Computed values

When CoCp2 adsorbed on bare hexagonal La2O3(0001) (molecularly adsorbed at 0.83 per nm²) is calculated with r2SCAN+rVV10, the shortest adsorbate–surface C–La distance is 3.18 Å, the largest change in Co-C bond length on adsorption is -0.032 Å and the largest C-C bond length change, adsorbed minus free molecule is 0.015 Å.
We ran r2SCAN+rVV10 on BF3(ads) on surface-fluorinated monoclinic-phase ZrO2(-111) with 18.0 F per 100 Å² (molecularly adsorbed at 0.75 per nm²) (remark: the surface is metastable, as it has a lower form; a bond of the surface opens) and found that its slab deformation energy is 0.80 eV, its deformation energy of the adsorbate is 1.25 eV, its adsorbate-surface interaction energy relative to the deformed fragments is -2.70 eV, its non-local dispersion part of the adsorption energy is -0.24 eV, its ΔZPE of adsorption is 0.03 eV and its highest harmonic wavenumber of the adsorbate is 1399 cm-1.
We ran PBEsol on r2SCAN geometries on a Zn-for-Ti substitution (Zn_Ti) in titanium diboride [P6/mmm] (remark: not checked against measurements; may not be converged with the cell's size) and found that its heat of solution of zinc (references: bulk Zn and bulk Ti) is 5.10 eV.
When an O atom (bonded to 2 In and 1 Zn; 2.81 Å from the defect) at an O vacancy holding one H (charge +1; as H on metal; the missing O was bonded to 2 In and 1 Zn; nearest metals Zn at 1.9 Å, In at 2.2 Å, In at 2.5 Å, Zn at 3.2 Å and In at 3.2 Å) in amorphous In-Zn-O with In:Zn = 5:1 is calculated with LAK on r2SCAN geometries (remark: such values missed their lab check; a learned potential made the glass), the oxygen-17 quadrupolar coupling C_Q is -3.72 MHz.